amorphous In-Zn oxide (In:Zn = 2:1), Zn atom (bonded to 4 O; 3.39 Å from the defect) at interstitial H (charge -1; as H on metal; nearest metals In at 1.8 Å, In at 2.1 Å, In at 2.7 Å, Zn at 3.1 Å and Zn at 3.4 Å) by r²SCAN (remark: such values missed their lab check; a learned potential made the glass; usually not the lowest form at this charge) → quadrupole coupling C_Q of ⁶⁷Zn 21.6 MHz, field-gradient asymmetry η 0.68
low-density a-InGaZnO4 (ρ = 5.24 g/cm³), Zn atom (neighbours O at 1.95, 1.96, 1.99 and 2.01 Å; nearest metal In at 2.89 Å; 2.93 Å from the defect) at interstitial H (charge +1; as a hydroxyl; nearest metals Ga at 2.4 Å, Zn at 2.5 Å, In at 2.9 Å, Zn at 2.9 Å and Zn at 3.0 Å) by r²SCAN (remark: such values missed their lab check; a learned potential made the glass; includes a lasting rearrangement of the glass) → quadrupole coupling C_Q of ⁶⁷Zn 28.1 MHz, field-gradient asymmetry η 0.07
amorphous mixed oxide of indium, gallium and zinc in the atomic proportions 1:3:2, Zn atom (neighbours O at 1.91, 1.95 and 2.10 Å; H at 1.61 Å; nearest metal Ga at 2.99 Å; 1.61 Å from the defect) at interstitial H (charge -1; as H on metal; nearest metals Zn at 1.6 Å, In at 2.1 Å, Ga at 2.4 Å, Ga at 3.1 Å and Ga at 3.2 Å) by r²SCAN (remark: such values missed their lab check; a learned potential made the glass; usually not the lowest form at this charge; includes a lasting rearrangement of the glass) → quadrupole coupling C_Q of ⁶⁷Zn -22.8 MHz, field-gradient asymmetry η 0.65
amorphous mixed oxide of indium, gallium and zinc in the atomic proportions 2:1:2, Zn atom (bonded to 4 O at 1.92 to 2.05 Å), quenched, defect-free, sample ID 1 by r²SCAN (remark: such values missed their lab check; a learned potential made the glass) → quadrupole coupling C_Q of ⁶⁷Zn 19.4 MHz, field-gradient asymmetry η 0.55